Calculated properties

Q: What does GGA-PBE give for MgLaLuO4 [I4mm, no. 107]?
A: The volume is 12.9 Å³ per atom.

Task: estimate the GGA-PBE result for δ2-MoN (external pressure of 2.5 GPa).
Answer: density of states within about 0.2 eV of the Fermi level 0.480 states/eV per atom and mean Fermi velocity 6.803 10⁵ m/s